Computed values

According to r²SCAN, rhombohedral Cu2NiPdSc4 (space group R-3m) has a width of hyperbolic range of 0.00 eV and a mean interband ε2 from 800 to 2500 nm of 13.
According to r²SCAN, tetragonal AlGa5Sn (space group P4/mmm) has a width of hyperbolic range of 0.00 eV and a mean interband ε2 from 800 to 2500 nm of 113.